crystal & case & method & remark & electrostatic potential step Δφ across the slab (vacuum above minus below) [mV] & rigid-layer shear (C) mode frequency [cm-1] & layer-breathing mode (LBM) frequency for rigid layers [cm-1] & energy separation of the two uppermost valence bands at the K point [meV] & site-averaged interlayer electrostatic potential difference φ_upper − φ_lower [mV] \\
\hline
R-type H-MoTe2 homobilayer with AbA BcB registry & anion sites in capitals, lowest plane first, at a biaxial strain of +4% & rev-vdW-DF2 & not checked against measurements & -76.9 & 17.4 & 25.7 & 88 & -74.7 \\